Task: estimate the DFT-LDA result for Zn incorporated on the Au sublattice (Zn_Au) (6-fold site) in In2CuAu7Sb2 (#69) (1 in 14) (remark: doubtful: it includes the strain energy of another functional's geometry).
Answer: substitution energy 0.40 eV

Task: estimate the MS-B86bl result for Ge incorporated on the Si sublattice (Ge_Si) in ZnCu2SiSe2Te2 (#5) (1 in 4) (remark: doubtful: it includes the strain energy of another functional's geometry).
Answer: substitution energy 0.09 eV

Q: What does GGA-PBEsol give for Pb incorporated on the As sublattice (Pb_As) in Pt6Ba2GeAs (#166) (1 in 4)?
A: The substitution energy is 2.38 eV.

Task: estimate the HSE06 hybrid DFT result for Ru substituting for Fe (site 3 of 3) in W2Fe3Al2 (R3m) (1 in 12) (remark: doubtful: it includes the strain energy of another functional's geometry).
Answer: substitution energy -1.29 eV